{"formula": "rutile-type VF2", "xc": "optB88-vdW//rev-vdW-DF2", "remark": "not checked against measurements; has imaginary modes; open d shells are described poorly without a U", "formation enthalpy [eV per atom]": -2.69}
{"formula": "Pd3Si", "sg": "Pnma", "xc": "optB88-vdW//rev-vdW-DF2", "remark": "counts from a falsely ferromagnetic state of an element", "formation enthalpy [eV per atom]": -0.55, "lab value": "formation enthalpy = -253 kJ/mol (298 K)"}
{"formula": "CuP10", "sg": "P-1", "xc": "r2SCAN+rVV10//rev-vdW-DF2", "remark": "not checked against measurements", "formation enthalpy (from solid Cu and black phosphorus) [eV per atom]": -0.07}
{"formula": "V4Al23", "sg": "P6_3/mmc", "xc": "r2SCAN+rVV10//rev-vdW-DF2", "formation enthalpy [eV per atom]": -0.18}